amorphous Si3N4 film surface with NH2 and NH site densities of 4.3 and 4.3 nm⁻², respectively, hexamethyldisilazane adsorbed, surface cell area 1.16 nm² by HSE06-D3(BJ)//r2SCAN+rVV10 (remark: not checked against measurements; one patch of a glass that a learned potential made; the slab has a lower form) → molecular adsorption energy, E(surface + molecule) − E(surface) − E(molecule) -0.97 eV
a-SiO2 (4.1 OH/nm²), Mo(CO)6 adsorbed on a full inhibitor layer of bis(dimethylamino)dimethylsilane (bound by SiMe2(NMe2)2 + H* → SiC4H12N* + C2H7N; 2.1 per nm²), less one molecule per cell,, surface cell area 1.45 nm² by r2SCAN+rVV10 (remark: not checked against measurements; one patch of a glass that a learned potential made; the reference layer relaxed to a lower form; the slab has a lower form) → molecular adsorption energy, E(surface + molecule) − E(surface) − E(molecule) -0.59 eV
bare Mo(110) surface, bis(ethylcyclopentadienyl)ruthenium adsorbed on a full inhibitor layer of pyridine (bound by pyridine → C5H4N* + ½ H2; 4.6 per nm²), surface cell area 1.54 nm² by rev-vdW-DF2//r2SCAN+rVV10 (remark: not checked against measurements) → molecular adsorption energy, E(surface + molecule) − E(surface) − E(molecule) -0.66 eV
bare Ru(0001) surface, (cyclopentadienyl)tris(dimethylamido)hafnium adsorbed on a full inhibitor layer of ethanethiol (bound by EtSH → C2H5S* + ½ H2; 6.3 per nm²), less one molecule per cell,, surface cell area 1.57 nm² by r2SCAN+rVV10 (remark: not checked against measurements) → molecular adsorption energy, E(surface + molecule) − E(surface) − E(molecule) -0.78 eV
bare W(110) surface, HfCl4 adsorbed on a full inhibitor layer of diethyl disulfide (bound by Et2S2 → 2 C2H5S*; 2.7 per nm²), less one molecule per cell,, surface cell area 1.48 nm² by r2SCAN+rVV10 (remark: not checked against measurements; it binds more strongly between the inhibitors) → molecular adsorption energy, E(surface + molecule) − E(surface) − E(molecule) -0.61 eV
a-Al2O3 (7.2 OH/nm²), MoO2Cl2 adsorbed on a full inhibitor layer of methanethiol (bound by MeSH + OH* → CH3S* + H2O; 4.5 per nm²), surface cell area 1.11 nm² by rev-vdW-DF2//r2SCAN+rVV10 (remark: not checked against measurements; includes a rearrangement of the surface; one patch of a glass that a learned potential made; the slab has a lower form) → molecular adsorption energy, E(surface + molecule) − E(surface) − E(molecule) -0.98 eV
clean TiN(100), tricarbonyl(trimethylenemethane)ruthenium adsorbed on a full inhibitor layer of 1-hexyne (bound by BuCCH → C6H9* + ½ H2; 5.6 per nm²), less one molecule per cell,, surface cell area 1.78 nm² by optB88-vdW//r2SCAN+rVV10 (remark: not checked against measurements) → molecular adsorption energy, E(surface + molecule) − E(surface) − E(molecule) -0.73 eV